Crystal	Space group	Case	Functional	Remark	Result
hexagonal boron nitride	-	(Al_B–N_B) defect complex, at the measured lattice, charge -1, spin 1/2, about C1 symmetry, nucleus: N with 2 B at 1.41 to 1.42 Å and 1 Al at 1.80 Å, 3.6 Å from the atom with the most spin	DFT-HSE06	this charge is never the stable one; a lower, rearranged state exists	isotropic ¹⁴N hfcc 3.74 MHz; ¹⁴N anisotropic hyperfine constant b (A∥ = a + 2b) 0.52 MHz; ¹⁴N NQCC -1.76 MHz; EFG asymmetry parameter η 0.13; Voronoi spin population of the atom 0.009 electrons; integrated s spin density inside the atomic PAW sphere 0.001 electrons
Al0.25Ga0.75N/GaN(0001) with the Al0.25Ga0.75N coherently strained to the substrate	-	Ga atom (bonded to 3 N at 1.95 to 2.00 Å; 1.9 Å from the defect's centre; 0.9 Å into the GaN from the interface at the Ga face (0001) of GaN) at an N vacancy (charge 0; spin moment 1 μB; 1.6 Å into the GaN from the interface at the Ga face (0001) of GaN) in a stack	r2SCAN ΔSCF on HSE06 geometries	atoms' shifts narrowly missed their lab check; one small model of the interface; the alloy is an ordered stand-in; the mean of any spin-split line	Ga 2p XPS peak shift towards higher binding energy from the mean peak position inside defect-free GaN -0.18 eV
corundum (aluminium oxide)	-	(Mg_Al–Zr_Al) defect complex, charge +1, spin 1/2, about C1 symmetry, nucleus: Al with 6 O at 1.85 to 1.95 Å, 3.28 Å from the atom with the most spin	r2SCAN on HSE06 geometries	the isotropic part lacks core polarization	²⁷Al isotropic hyperfine coupling constant -9.38 MHz; b(²⁷Al) = (A_∥ − A_iso)/2 0.63 MHz
clean (110) surface of molybdenum	-	band of the in-plane vibration of H bonded to three Mo (the 2nd highest in wavenumber of 3 such; 3 modes per cell) at the reacting site after the step SiH2* → SiH* + H* (earlier: SiH4 dissociates at its bond to H, then the fragment gives H to the face), 1.1 nm² per periodic cell	r2SCAN+rVV10	such values missed their lab check in r2SCAN+rVV10; the product may have lower forms	position of the band's lowest-lying mode in the harmonic approximation 838 cm⁻¹; ν̃_harm of the band's highest-wavenumber component 859 cm⁻¹
amorphous oxide of Ga and Zn in the atomic ratio 1:5	-	nearest metal to an H on metal at an O vacancy holding one H (charge +1)	LAK ΔSCF on r2SCAN geometries	not checked against measurements; a learned potential made the glass; without the cell's charged background, about 0.2 eV higher per unit of positive charge; some sites include a lasting rearrangement of the glass	mean Ga 2p core-level binding-energy shift over 10 Ga sites (relative to the Ga mean in the defect-free film) 0.30 eV; Ga 2p binding energy minus its mean value in the defect-free film (minimum over 10 Ga sites) -0.52 eV; ΔBE(Ga 2p) relative to the Ga mean in the defect-free film (max of 10 Ga sites) 0.66 eV; mean Zn 2p core-level binding-energy shift over 12 Zn sites (relative to the Zn mean in the defect-free film) 0.31 eV; Zn 2p binding energy minus its mean value in the defect-free film (minimum over 12 Zn sites) -0.12 eV; ΔBE(Zn 2p) relative to the Zn mean in the defect-free film (max of 12 Zn sites) 0.79 eV
a bilayer of GaSe-type GaInSe2 (Se-Ga-In-Se from the bottom) on GaSe-type GaInSe2 (Se-In-Ga-Se from the bottom) in AbbA CbbC stacking	-	sites lettered from the bottom, anions in capitals	optB86b-vdW	not checked against measurements; sensitive to the choice of valence shells	E_rel vs. AbbA BaaB stacking -9.19 meV per unit cell; distance from the top atomic plane of the lower layer to the bottom atomic plane of the upper layer 3.066 Å
amorphous Ga-Zn oxide (Ga:Zn = 1:2)	-	Zn atom (neighbours O at 1.92, 1.95 and 2.06 Å; H at 1.59 Å; nearest metal Zn at 2.82 Å; 1.59 Å from the defect) at interstitial H (charge -1; as H on metal; nearest metals Zn at 1.6 Å, Zn at 1.7 Å, Ga at 2.5 Å, Zn at 2.9 Å and Zn at 2.9 Å)	r2SCAN ΔSCF	not checked against measurements; a learned potential made the glass; usually not the lowest form at this charge; includes a lasting rearrangement of the glass; without the cell's charged background, about 0.2 eV higher per unit of positive charge	E_B(Zn 2p) − ⟨E_B(Zn 2p, defect-free film)⟩ -0.19 eV
gaseous Si(OtBu)3	-	name: tris(tert-butoxo)silicon	binary-encounter-Bethe (BEB) theory on G0W0 levels//ωB97X-D3(BJ)	this method missed its lab check	total electron-impact ionization cross section at the peak 43.5 Å²
(101)-oriented alpha-cristobalite SiO2 with a silanol number of 4.9 OH/nm2 (all single silanols)	-	reaction O-WF4(OH)* + H2O → O-WF3(OH)2* + HF (co-reactant's ligand exchange; following O-H* + WF6 → O-WF5* + HF and then O-WF5* + H2O → O-WF4(OH)* + HF; the grafted W is bonded to one O of the surface), A_cell = 1.63 nm²	transition-state theory on HSE06-D3(BJ)//r2SCAN+rVV10 with a ωB97M-V cluster correction	r2SCAN+rVV10 missed its lab check on barriers	log10 k for the surface reaction of the adsorbed reactant (k in s⁻¹, 300 °C) 0.7; log10 k for the surface reaction of the adsorbed reactant (k in s⁻¹, 400 °C) 2.5
the aqueous cleavage of the Si-O bond of Si(CH3)(OH)2-OSiH3 (a cluster model of a low-k organosilicate) by HF	-	6 further explicit waters, etchant at 1 mol/L, associative path	ωB97M-V/C-PCM//B3LYP-D4	this method missed its lab check; the change with temperature is unreliable	common logarithm of the transition-state theory (TST) rate per bond per second in 1 molar etchant at 80 °C 1.1
rutile titanium(IV) oxide	P42/mnm	(Al_Ti–H_i) defect complex, charge +1, spin 1/2, about C1 symmetry, nucleus: O with 3 Ti at 1.90 to 2.12 Å, 2.73 Å from the atom with the most spin	DFT-HSE06	the sign means little, as η is near 1	nuclear quadrupole coupling constant of ¹⁷O -1.59 MHz; EFG asymmetry parameter η 0.92
SiH3CH3* → SiH2CH3* + H* on Cl-precovered, Si-terminated NiSi2(111) (9.5 Cl/nm²)	-	slab cell with a surface area of 1.15 nm²	harmonic transition-state theory on optB88-vdW//rev-vdW-DF2	the same calculation in rev-vdW-DF2 missed its lab check on clean surfaces' barriers; the surface itself rearranges; the layer rearranges into a higher form than its reference, and a lower one may exist	log10(k_f/s⁻¹) at 200 °C -7.2; log10(k_f/s⁻¹) at 300 °C -4.0; log10(k_f/s⁻¹) at 400 °C -1.8; common logarithm of the rate constant of the back reaction in s⁻¹ per site, at 300 °C and unit coverages 4.5; base-10 logarithm of the reaction probability per incident gas molecule at 300 °C, if not blocked by the layer -16.1
cubic boron monoarsenide	-	Mn_B, spin magnetic moments of 4 and 5 μB in charge states 0 and -1, respectively	DD-r2SCAN	-	configuration-coordinate difference ΔQ between the q = 0 and q = -1 equilibrium geometries 1.29 amu^½ Å; maximum atomic displacement between charge states 0 and -1 0.06 Å
In vacancy near the interface of In0.5Ga0.5As strained in-plane to the InP(001) lattice	-	distance from interface 1 into In0.5Ga0.5As = 2.2 Å, 4 bonds to As	HISS	one site in one model; a metastable level in HSE06; a broken-symmetry spin state; the same calculation in HSE06 missed its lab check	defect transition level (-1/-2) above E_V of In0.5Ga0.5As 0.63 eV
V2N	P-31m	Cd migration by the interstitial mechanism	optB86b-vdW on r2SCAN geometries	not checked against measurements	migration energy in the (001) plane 1.69 eV; migration energy for three-dimensional diffusion 2.60 eV; solution energy at the highest saddle point, relative to bulk Cd 9.01 eV
N diffusion along the coincidence interface of Mo(110) with β-Si3N4(0001)	-	matched at 15:2 surface cells, rotated by 19.5°, Si3N4 strained by 3.6% and 1.5%	DFT-r2SCAN	this method missed its lab check; an idealized interface	energy of N in the substitutional position above its ground-state configuration there 1.10 eV; relative energy of interstitial N, referenced to the most stable N state there 0.00 eV
a-InGaZnO4 at a low density of 5.24 g/cm³	-	hydroxyl's O at interstitial H (charge +1)	DFT-r2SCAN	such values missed their lab check; a learned potential made the glass; some sites aren't minima in HSE06; some sites include a lasting rearrangement of the glass	average magnitude of C_Q = e²qQ/h for ¹⁷O across 36 sites 6.32 MHz; lower end of the range of ¹⁷O C_Q magnitudes across 36 sites 4.84 MHz; maximum absolute nuclear quadrupole coupling constant C_Q of oxygen-17 among 36 sites 7.56 MHz; standard deviation (1σ) of the magnitude of the ¹⁷O quadrupolar coupling constant C_Q over 36 sites 0.72 MHz
hexafluorobutadiene adsorbed on bare β-Si3N4(0001)	-	coverage 0.67 per nm², reacted: split into C2F3 (on N and Si), C2F2 (on N and Si) and F (on Si), 1 C-C and 1 C-F bonds opened	RPBE-D3//r2SCAN+rVV10	not checked against measurements; the surface is metastable, as it has a lower form; other products may be lower	reactive adsorption energy from the gas (negative if exothermic) -6.83 eV
Sc in place of one Si atom in the top plane of the Co/Si-terminated CoSi(100) surface	-	-	BEEF-vdW on rescaled rev-vdW-DF2 geometries	the same calculation in rev-vdW-DF2 missed its lab check on pure metals	solute segregation energy (zero at the corresponding site 4.4 Å deep, negative where this site is more stable) -1.10 eV
Zr-doped GaN (P63mc, 2.78% of Ga sites substituted, 1.2×10²¹ cm⁻³)	-	regularly spaced neutral dopants, constrained to the pristine r2SCAN cell, no SO coupling	LAK on r2SCAN geometries	the same calculation in HSE06 missed its lab check	calculated E_g(charged) − E_g(neutral) for the undoped host with as many extra electrons in jellium -0.022 eV; absorption-edge upshift ΔE (undoped host + jellium, same electron concentration n) 1.471 eV; electron optical effective mass (undoped host, same electron concentration, jellium background) 0.459 mₑ; Drude plasma frequency of the pristine host with the same electron concentration and a uniform compensating background 1.91 eV
Ta2N	P-31m	C trapped at a vacancy of N, the lowest of the inequivalent N sites, C next to 6 Ta, including the vacancy's formation, C taken from diamond, removed N referred to the pure element	r2SCAN+rVV10 on rescaled r2SCAN geometries	not checked against measurements	solution energy without ZPE correction 0.90 eV
hydroxylated (111) surface of bixbyite-type In2O3, bearing 3.4 bridging OH groups per square nanometre	-	reaction O-H* + Sn(OMe)4 → O-Sn(OMe)3* + MeOH (first ligand exchange), in-plane supercell area 1.78 nm²	HSE06-D3(BJ)//r2SCAN+rVV10	not checked against measurements	E_ads of the unreacted molecule (negative = bound) -3.44 eV; ΔE_rxn from the separated reactants to the separated products -1.80 eV; energy of reaction from isolated reactants to isolated products, at the best site identified -2.03 eV; E(adsorbed products) − E(separated reactants), before desorption -2.41 eV; product desorption energy 0.62 eV
monoclinic zirconium oxide	-	(N_O–Ti_Zr) defect complex, charge +3, on the O site with 3 Zr at 2.05 to 2.16 Å, atom: Ti with 6 O at 1.91 to 2.54 Å and 1 N at 1.99 Å, part of the defect	DFT-r2SCAN	-	QTAIM atomic charge of Ti in the ground state 2.21 e
intermediate in the gas-phase ligand-exchange reaction Ga(C2H5)2(CH3) + Al(CH3)3 → Ga(C2H5)(CH3)2 + Al(C2H5)(CH3)2	-	singlet state, old and new bonds both present	ωB97M-V//ωB97X-D3(BJ)	not checked against measurements	enthalpy minus the summed enthalpies of the isolated reactants, all at 298 K -60.1 kJ/mol